Simulation summary

monoclinic W4Rb2O13 (No. 14)
functional: DFT (r2SCAN)
magnetic moment: 0.00 μB per atom

cubic Pb3CaF8 (No. 221)
functional: DFT (r2SCAN)
magnetic moment: 0.00 μB per atom

tetragonal AlGaIn2P4 (No. 82)
functional: DFT (r2SCAN)
magnetic moment: 0.00 μB per atom

orthorhombic In2MgBa2As4 (No. 21)
functional: hybrid DFT (HSE06)
magnetic moment: 0.00 μB per atom